Computed values

[r2SCAN+U] CaV5O7 [P21/c]: rigidity modulus = 70.6 GPa, Young's modulus = 187 GPa, Poisson ratio = 0.33, ρ_calc = 4.99 g/cm³, bulk modulus of elasticity = 179 GPa, universal anisotropy index A^U = 0.93
[r²SCAN] LaCu10Ag [Pmmm]: formation energy per atom = 0.0 eV atom⁻¹
[r²SCAN] Mg2Pd2Au7 [Immm]: DOS(E_F) (with SOC) = 0.25 per eV per atom
[r2SCAN + spin-orbit coupling] Ba3Mn2PtO9 [R-3m]: MCA constant = -0.70 MJ/m³, magnetocrystalline anisotropy (MCA) = -0.44 meV per magnetic atom
[r²SCAN] ZrCu2Ga3 [Cmmm]: λ_dip (reflectance) = 660 nm, reflectance at the local minimum of the reflection spectrum = 49 %
[r²SCAN] MnBPO [Pmc21]: mean Bader effective charge Q_B of Mn = 1.08 e, mean Bader effective charge Q_B of B = 1.59 e, mean Bader effective charge Q_B of P = -1.06 e, mean Bader effective charge Q_B of O = -1.60 e
[r2SCAN+U] Mn2V3O8 [C2/m]: hole effective mass m_h* normal to the (001) plane = 3.6 m₀, hole effective mass along [100] = 5.7 m₀, m_h* along b = 7.2 m₀
[r²SCAN] cubic LiZnSb: E_hull = 10 meV per atom, cohesive energy = 2.31 eV atom⁻¹, ρ_calc = 5.05 g/cm³, SOC-corrected formation energy = -0.445 eV atom⁻¹; vs measured: LiZnSb (GaGeLi type, P63mc): density 5.222 g/cm³
[r²SCAN] LaCeO2Se [P3m1]: effective hole mass parallel to the ab plane = 31 m₀
[r²SCAN] VH2 [I4/mmm]: volume dependence of the magnetic moment, ∂ln m/∂ln V = 1.51, bulk modulus of elasticity = 123 GPa
[r2SCAN + spin-orbit coupling] BaGeOF4 [Pbcm]: valence-band spin splitting = 0.00 meV, valence-band spin-splitting coefficient α = 0.00 eV Å, magnitude of the conduction-band spin splitting = 0.00 meV, conduction-band spin-splitting constant α = 0.00 eV Å
[r2SCAN shifted to the HSE06 gap] NaC3O3N3H3Cl [P63/mmc]: lowest photon energy with direct absorption coefficient α_dir ≥ 1 μm⁻¹ = 5.77 eV, computed absorption onset relative to the band gap = 0.05 eV, lowest photon energy with direct absorption coefficient α_dir ≥ 10 μm⁻¹ = 6.35 eV, direct absorption coefficient at 589 nm = 0.00 per μm, ideal solar cell efficiency for a 0.5 μm thick absorber with direct absorption only = 0.0 %
[r²SCAN] MgNi4Al3 [P4/mmm]: elastic constant C11 = 188 GPa, elastic constant C12 = 124 GPa, elastic constant C13 = 117 GPa, elastic constant C33 = 192 GPa, elastic constant C44 = 112 GPa, elastic constant C66 = 116 GPa
[r²SCAN] Sc4ZnGaO [Cmcm]: mean Bader effective charge Q_B of Sc = 1.46 e, mean Bader effective charge Q_B of Zn = -2.10 e, mean Bader effective charge Q_B of Ga = -2.22 e, mean Bader effective charge Q_B of O = -1.54 e
[r²SCAN] SrMg2Au4Al [R-3m]: Sr 4d PDOS at E_F (states/eV/Sr atom) = 0.83, Au 5d PDOS at E_F (states/eV/Au atom) = 0.080, Al 3p PDOS at E_F (states/eV/Al atom) = 0.62
[r²SCAN] Ca2GeP2 [P21/c]: effective mass m_n* for electrons 6° away from the c axis = 0.31 m₀, electron effective mass along [010] = 0.54 m₀, CB effective mass m_e* at 6° from the a* direction = 3.3 m₀